Simulation summary

* TiIrO4 in P-42_1m: DFT-PBEsol density of states within about 0.4 eV of the Fermi level 0.370 states/eV per atom, energy relative to the I41md order -11.42 meV/atom
* Zn4N2Se in Cmcm: DFT (LDA) density of states within about 0.4 eV of the Fermi level 0.069 states/eV per atom
* Ta4Nb7 in P-1, at 12 GPa: DFT-r2SCAN density of states within about 0.4 eV of the Fermi level 1.294 states/eV per atom
* In2Al4N3As3 in Cm, constrained to the Ga2Al4N3As3 lattice: DFT-r2SCAN density of states within about 0.4 eV of the Fermi level 0.050 states/eV per atom